Calculated properties

compound & case & functional & remark & result \\
\hline
the reaction N2H4* → 2 NH2* on Mo(321) precovered with 3.6 N(CH3)2 per nm² & 1.11 nm² cell & harmonic transition-state theory on optB88-vdW//rev-vdW-DF2 & the same calculation in rev-vdW-DF2 missed its lab check on clean surfaces' barriers & log10 of the forward rate coefficient in s⁻¹ at 200 °C 10.4; log10 of the forward rate coefficient in s⁻¹ at 300 °C 11.0; log10 of the forward rate coefficient in s⁻¹ at 400 °C 11.4; log10 of the reverse rate constant in s⁻¹ at 300 °C, per site at unit coverages -17.1 \\
the reaction Ir(EtCp)(chd)* → Ir(cyclo[C(CH2CH2)CHCHCHCH])(chd)* + H* on Ir(100) & chd: 1,3-cyclohexadiene & harmonic transition-state theory on r²SCAN+rVV10//rev-vdW-DF2 & the same calculation in rev-vdW-DF2 missed its lab check on barriers; an adsorbed state has a lower form, perhaps behind a barrier & log10 of the forward rate coefficient in s⁻¹ at 200 °C 9.0; log10 of the forward rate coefficient in s⁻¹ at 300 °C 9.6; log10 of the forward rate coefficient in s⁻¹ at 400 °C 10.0 \\
reaction Rh(CH2CHCHCH2)(Cp)* + O* → Rh(CH2CHCHCH)(Cp)* + OH* on Rh(111) precovered with 10.2 O per nm² & 1.57 nm² surface supercell & harmonic transition-state theory on optB88-vdW//rev-vdW-DF2 & the same calculation in rev-vdW-DF2 missed its lab check on clean surfaces' barriers; an adsorbate's ring lies on the surface, and has nearly left its metal; only an estimate, as no saddle converged; may be too fast, as any rise to the separated fragments isn't counted & log10 of the forward rate constant in s⁻¹ at 200 °C, per site at unit coverages 0.9; log10 of the forward rate constant in s⁻¹ at 300 °C, per site at unit coverages 3.5; log10 of the forward rate constant in s⁻¹ at 400 °C, per site at unit coverages 5.2 \\